r2SCAN meta-GGA gives ZrNb$_{3}$C$_{4}$ (space group Cmmm) a states at the Fermi level per eV per atom of its element (Zr 4d) of 0.26, a states at the Fermi level per eV per atom of its element (Nb 4d) of 0.59 and a states at the Fermi level per eV per atom of its element (C 2p) of 0.19.
r2SCAN meta-GGA predicts that Sc$_{4}$ZrN$_{5}$ (space group Immm) has a wavelength (dip in reflectance) of 700 nm and a reflectance (dip in reflectance) of 2 %.